Calculated properties

| compound | space group | method | modulus of rigidity (G) [GPa] | Young's modulus [GPa] |
|---|---|---|---|---|
| hexagonal Au2CaPd3 | #191 | r2SCAN | 46 | 123 |